First-principles data

According to DFT-PBEsol, SiSn in P3m1 has an optical absorption threshold at 10 per micron of 1.614 eV, a spectral reflectance at 589 nm of 49.67 %, an index of refraction n for 589 nm light of 5.188, a 589 nm extinction coefficient of 1.715, an index of refraction n for 193 nm light of 0.701 and a 193 nm extinction coefficient of 2.253.

At the DFT-PBEsol level, FeB (iron monoboride) in Cmcm (parallel spin alignment) shows a calculated band gap of 0.0 eV. In experiments on FeB (Pnma), the band gap is 0 eV (a metal, no gap).

According to DFT-PBEsol, TaFe4Zn in F-43m has a bulk modulus B of 219 GPa.

At the DFT (LDA) level, Ti3Te4 in R-3m shows an E_f of -0.4 eV atom⁻¹.